Compound  Symmetry  Theory  Volume per atom [Å³/atom]
Mo2RuNiSi2  F-43m  r²SCAN  15.3